First-principles data

- ordered In$_{0.25}$Ga$_{0.25}$Al$_{0.5}$Sb (I$\bar{4}$, tetragonal): DFT (PBEsol) m$_e$* 0.04 m0
- Al1 Pd2 Y1 (P6$_3$/mmc, hexagonal), applied [11$\bar{2}$0]–[1$\bar{1}$00] shear of +2.25%: DFT (PBEsol) D(E) averaged from about 0.2 eV below to about 0.2 eV above E$_F$ 0.559 states/eV per atom, energy difference ΔE with respect to the unstrained lattice 1.093 meV/atom, shear stress τ 0.853 GPa
- ScMoSnN (P-6m2): HSE06 hybrid DFT D(E) averaged from about 0.2 eV below to about 0.2 eV above E$_F$ 0.307 states/eV per atom
- Al1 In2 Mg1 (I$\bar{4}$m2, tetragonal), -1.5% (001) biaxial strain: LAK (remark: doubtful) energy difference ΔE with respect to the unstrained lattice 2.490 meV/atom
- Ga2 Pt1 Rh3 (P2/m, monoclinic), (001)-plane biaxial strain: +3%, cell clamped out of plane: HSE06 hybrid DFT D(E) averaged from about 0.2 eV below to about 0.2 eV above E$_F$ 0.512 states/eV per atom, energy difference ΔE with respect to the unstrained lattice 36.00 meV/atom, average in-plane stress (tensile positive) 12.58 GPa
- ordered GaP$_{0.6}$Sb$_{0.4}$ (I$\bar{4}$m2, tetragonal): DFT (PBEsol) Debye temperature from elastic constants 335.9 K
- Pd7 Sb1 (Fm$\bar{3}$m, cubic): HSE06 hybrid DFT calculated E$_{gap}$ 0.00 eV
- Cd1 S2 Sc1 (R$\bar{3}$m, rhombohedral): HSE06 hybrid DFT K$_0$ 44 GPa